Relaxed structures from a DFT study of the aqueous cleavage of the Sn-O bond of SnF3-OSn(OH)3 (a cluster model of SnO2) by water; 3 further explicit waters, hydrolysis

They can include metastable forms and fragments. Learned potentials proposed many of the starting structures.

The reactants' complex (3 F, 11 H, 8 O and 2 Sn atoms, singlet), relaxed in B3LYP-D4 in a continuum of water:
24
pbc="F F F"
O -0.153 1.252 -1.687
Sn -1.435 -0.3 -1.5
O -3.401 0.002 -1.512
O -1.35 -0.986 -3.401
O -1.594 0.45 0.531
Sn -0.21 0.773 2.037
F 1.278 0.991 3.327
F -1.381 -0.099 3.376
F -0.927 2.584 2.397
O -0.635 -1.903 -0.565
O 0.636 -1.143 1.539
O 3.066 -0.268 0.652
O 1.092 1.587 0.54
H 0.34 1.222 -2.523
H -3.778 -0.266 -2.366
H -0.444 -1.237 -3.644
H 3.434 -0.63 -0.17
H 0.176 -1.547 0.719
H -2.507 0.66 0.791
H 1.591 -1.043 1.288
H 3.822 -0.156 1.25
H -0.228 -2.53 -1.185
H 0.674 1.523 -0.392
H 1.937 1.065 0.499

The products' complex (3 F, 11 H, 8 O and 2 Sn atoms, singlet), relaxed in B3LYP-D4 in a continuum of water:
24
pbc="F F F"
O -1.46 0.972 -0.933
Sn -0.185 -0.05 -2.126
O 1.383 1.089 -1.114
O 0.654 0.75 -3.742
O 0.656 -1.557 -1.082
Sn 0.322 0.184 2.629
F 1.947 0.155 3.778
F -0.617 1.487 3.807
F -0.435 -1.364 3.624
O -1.541 -1.12 -3.175
O -1.474 0.019 1.448
O 1.319 -1.228 1.353
O 1.019 1.589 1.358
H -2.369 0.918 -1.273
H 1.604 1.93 -1.547
H 0.19 0.455 -4.543
H 1.452 -2.11 1.739
H -1.469 0.412 0.498
H 0.187 -2.395 -1.227
H -1.855 -0.874 1.393
H 1.012 -1.359 0.377
H -2.12 -1.632 -2.586
H 1.226 1.295 -0.119
H 0.553 2.435 1.463

The reactants' complex (3 F, 11 H, 8 O and 2 Sn atoms, singlet), relaxed in B3LYP-D4 in a continuum of water:
24
pbc="F F F"
O -0.433 1.771 -0.484
Sn 0.425 0.181 -1.426
O 1.001 -1.524 -2.32
O 1.215 1.377 -2.839
O -0.51 -0.964 0.123
Sn -0.636 -0.803 2.22
F -0.398 -2.773 2.412
F -2.612 -1.031 2.074
F -0.8 -0.511 4.187
O 2.132 0.334 -0.094
O 1.365 -0.428 2.193
O -1.555 -0.031 -2.46
O -0.956 1.323 1.945
H 0.033 2.599 -0.678
H 0.857 -2.289 -1.74
H 1.681 0.858 -3.514
H -1.526 -0.453 -3.337
H 1.643 0.152 2.92
H -1.071 -1.674 -0.231
H 1.901 0.036 0.872
H -2.052 0.799 -2.571
H 2.91 -0.177 -0.379
H -0.765 1.597 0.962
H -1.851 1.632 2.166
